{"compound": "Ag1−xHfx (x = 0.75)", "space_group": "P63/mmc", "system": "randomly mixed alloy", "method": "DFT-r2SCAN", "energy of formation [eV per atom]": 0.1}
{"compound": "Ba3Sn5", "space_group": "Cmcm", "system": "(110)-oriented surface, terminated by Sn over Ba", "method": "DFT-r2SCAN", "surface energy [J/m²]": 0.6}